formula, space group, case, functional, remark, strain along the (100) plane normal [%]
spinel CuCrTiS4, No. 74, biaxially strained by +1% in the (100) plane, r2SCAN meta-GGA, doubtful: two programs disagree under PBEsol, -0.782
monoclinic Ba1 I1 P1, No. 9, biaxially strained by -2.4% in the (100) plane, DFT (PBEsol), -, 2.977
GeSi2O6, C2, +0.5% biaxial strain in the (100) plane, DFT (PBE), -, -0.262
CoCu3Al3, Imm2, +0.75% biaxial strain in the (100) plane, DFT (PBEsol), doubtful, -0.776
tetragonal Ba1 Cu1 O4 Pb1, No. 107, biaxially strained by +1.5% in the (100) plane, DFT (PBEsol), doubtful, -1.089